First-principles data

α-quartz SiO2 (space group P3221), B on Si's site next to C on Si's site, charge 0, C1 symmetry, local vibrational mode: the 2nd highest of 6; r2SCAN (remark: its lab check passed, but had no case like this); harmonic wavenumber 1367 cm-1; harmonic wavenumber (¹⁰B in place of ¹¹B at the defect's B) 1404 cm-1
otherwise H-passivated Si(001)-(2×1) surface, band of the symmetric Si-H stretch of SiH3 bonded to Ge (one mode per cell) at the reacting site after the step SiH4(g) → SiH3* + H* (at the two atoms of one dimer (bare Si and bare Ge)), 2.4 nm² cell; PBEsol (remark: the product may have lower forms); harmonic wavenumber 2131 cm-1
β-Si3N4(0001) (NH2: 6.0 nm⁻², NH: 6.0 nm⁻²), band of the antisymmetric C-H stretch of CH3 bonded to C (2 modes per cell) at the reacting site after the step N-H* + Si(nPr)Cl3 → N-Si(nPr)Cl2* + HCl, 1.5 nm² cell; PBEsol (remark: such values missed their lab check in r2SCAN+rVV10; the product may have lower forms); harmonic wavenumber (intensity-weighted mean) 3016 cm-1
sapphire (Al2O3), N substituting for O neighboring N substituting for O, charge +2, C1 symmetry, local vibrational mode: the only one, mainly a stretch of N-N; PBEsol at r2SCAN's lattice (remark: its lab check passed, but had no case like this); harmonic wavenumber 1346 cm-1